Calculations on antipolar orthorhombic (Pbca) Hf0.5Zr0.5O2 with Sn on 6.25% of the cation sites (clamped to the polar phase's (111) plane at 0% biaxial strain, in its own lowest orientation, one quasi-random Hf15Zr15Sn2O64 cell) with r2SCAN+rVV10 (remark: not checked against measurements) yield a shortest cell edge in the pseudocubic setting of 5.020 Å, an intermediate pseudocubic lattice parameter of 5.067 Å and a largest of the three pseudocubic cell lengths of 5.243 Å.

With r2SCAN+rVV10, we obtain for ZrO2:Sr (Pca2₁, 6.25% cation-site substitution, 3.12% of O sites vacant for charge balance) (epitaxially strained to the (111) plane of the polar phase at 0% biaxial strain, in its own lowest-energy orientation, single Zr30Sr2O62 SQS) (remark: not checked against measurements) a shortest cell edge in the pseudocubic setting of 5.066 Å, an intermediate pseudocubic lattice parameter of 5.135 Å and a largest of the three pseudocubic cell lengths of 5.292 Å.

Calculations on tetragonal (P42/nmc) ZrO2:Al,H with Al at a cation-site fraction of 6.25% and H at an anion-site fraction of 3.12% (cell and ions relaxed to zero stress, single Zr30Al2O62H2 SQS cell) with LDA (remark: not checked against measurements) yield a shortest cell edge in the pseudocubic setting of 5.010 Å, an intermediate pseudocubic lattice parameter of 5.012 Å and a largest of the three pseudocubic cell lengths of 5.105 Å.

With r2SCAN+rVV10, we obtain for vacancy-compensated La-doped HfO2 in the antipolar Pbca structure, 6.25% La on cation sites, 1.56% V_O on O sites (epitaxially strained to the (111) plane of the polar phase at -2% biaxial strain, in its own lowest-energy orientation, single Hf30La2O63 SQS) (remark: not checked against measurements) a shortest cell edge in the pseudocubic setting of 4.981 Å, an intermediate pseudocubic lattice parameter of 5.050 Å and a largest of the three pseudocubic cell lengths of 5.216 Å.

Calculations on the antipolar Pbca phase of Hf0.5Zr0.5O2 with 3.12% of the cations replaced by La, another 3.12% by Gd and 1.56% of the O atoms removed for charge compensation (cell and ions relaxed to zero stress, single Hf15Zr15LaGdO63 SQS cell) with LDA (remark: not checked against measurements) yield a shortest cell edge in the pseudocubic setting of 4.987 Å, an intermediate pseudocubic lattice parameter of 5.051 Å and a largest of the three pseudocubic cell lengths of 5.215 Å.